Computed values

| Compound | Symmetry | System | Functional | Remark | Result |
|---|---|---|---|---|---|
| orthorhombic K2NaI3 | No. 71 | neutral sodium vacancy defect, 30-atom supercell, elemental reference states | SevenNet-l3i5 (machine-learned potential) | - | ΔEf 1.86 eV |
| hexagonal MnSn | No. 191 | (10-10) slab, thickness t = 16.9 Å | HISS | doubtful: it includes the strain energy of another functional's geometry | surface energy σ 0.35 J/m² |
| hexagonal MnFeSi | No. 189 | (10-10) slab, thickness t = 16.4 Å | HSEsol | - | magnetization M 1.83 μ_B/atom |
| Mo3ReS4Se4 | Pmm2 | neutral Se vacancy (next to 1 Mo and 2 Re), 24-atom cell | HSE06+D3(BJ) | doubtful: the average over energy may be far from the value at the Fermi level itself, and can even change the other way | mean density of states in a window of roughly ±0.4 eV centred on EF 0.080 states/eV per atom |
| tetragonal Cu2CdSiS4 | No. 121 | (100) slab, thickness t = 5.4 Å | r²SCAN | - | surface energy σ 0.82 J/m² |
| MgPd2Ga | Fm-3m | neutral Ga vacancy, 32-atom cell | GGA-PBEsol | - | mean density of states in a window of roughly ±0.4 eV centred on EF 0.417 states/eV per atom |
| NiAs-type NbS | No. 194 | tellurium substituting for sulfur, on 1 of 18 sublattice sites | rev-vdW-DF2 | doubtful: it includes the strain energy of another functional's geometry | substitutional energy 3.02 eV |
| rhombohedral Sb4SiSe7S | No. 160 | - | PBEsol+D3 | - | cell volume per atom 26.9 Å3/atom |
| trigonal NbPtS4 | No. 164 | chlorine substituting for sulfur (next to 3 Nb), on 1 of 16 sublattice sites | r2SCAN+D3(BJ) | - | substitutional energy -0.72 eV |
| rhombohedral TaMo7 | No. 166 | (10-10) slab, thickness t = 5.1 Å | HSE | - | work function Φ 4.05 eV |
| monoclinic Ti4Nb3VN8 | No. 8 | molybdenum substituting for titanium (site 3 of 4), on 1 of 12 sublattice sites | r²SCAN | - | mean density of states in a window of roughly ±0.4 eV centred on EF 0.430 states/eV per atom |
| trigonal SrCa3Zn8 | No. 156 | neutral zinc vacancy defect (site 2 of 4), 36-atom simulation cell | GGA-PBEsol | - | mean density of states in a window of roughly ±0.4 eV centred on EF 0.503 states/eV per atom |
| orthorhombic Ag2CdSiS4 | No. 31 | antimony substituting for silicon, on 1 of 4 sublattice sites | PET-OMat-S (machine-learned potential) | - | substitutional energy 2.31 eV |
| tetragonal LaNbO4 | No. 88 | ruthenium substituting for niobium, on 1 of 8 sublattice sites | GGA-PBEsol | - | substitutional energy 7.83 eV |
| half-Heusler ZrIrAs | F-43m | (110) surface, 4.3 Å film | HSE | - | E_vac − E_CBM 3.43 eV |
| rhombohedral HfTiN2 | No. 166 | neutral hafnium vacancy defect, 28-atom supercell, elemental reference states | r2SCAN+SOC | - | ΔEf 1.72 eV |
| LaGa2Al4 | Cmmm | (100) surface, 4.2 Å film | GGA-PBEsol | - | surface energy σ 1.02 J/m² |
| tetragonal VWGe4 | No. 123 | (101) slab, thickness t = 9.1 Å | HSE | - | work function Φ 4.86 eV |
| Hf4InGa | P4/mcc | - | GGA-PBEsol | - | mean density of states in a window of roughly ±0.4 eV centred on EF 1.055 states/eV per atom |
| tetragonal Mg2CdZn2Se5 | No. 119 | (100) slab, thickness t = 8.2 Å | r2SCAN-L | doubtful: it includes the strain energy of another functional's geometry | surface energy σ 0.42 J/m² |
| tetragonal Y5InTe4 | No. 87 | (100) slab, thickness t = 9.6 Å | HISS | - | work function Φ 3.01 eV |
| tetragonal Sc2TiMnSi2 | No. 115 | (001) slab, thickness t = 7.0 Å | PBEsol+SOC | - | work function Φ 2.83 eV |
| SnGe7C2 | I-4m2 | (100) surface, 5.6 Å film | HISS | doubtful: the cells may differ in a second way, such as a distortion that only some of them made, so their differences needn't come from the stated change | mean density of states in a window of roughly ±0.2 eV centred on EF 0.275 states/eV per atom |
| hexagonal Zr5AlSb3 | No. 193 | neutral zirconium on the aluminum site, 36-atom supercell, elemental reference states | r2SCAN-L | doubtful: it includes the strain energy of another functional's geometry | ΔEf 2.50 eV |